First-principles data

Pt2WNb [#47]; PBEsol; bulk modulus K 289 GPa
Au6Pd2Sc3Hf [#107]; PET-OMat-S (machine-learned potential); bulk modulus K 126 GPa
Hg7S5Te2 [#160]; PBEsol; bulk modulus K 52 GPa
ZnCdMgO3 [#44]; PET-MAD-S 1.6 (machine-learned potential); bulk modulus K 124 GPa